1. lone platinum (Pt) atom on free-standing pristine graphene, lattice stretched 4% in both in-plane directions: HSE06+rVV10 on r²SCAN+rVV10 geometries (remark: not checked against measurements) through-plane migration barrier across the sheet from the landing site 6.57 eV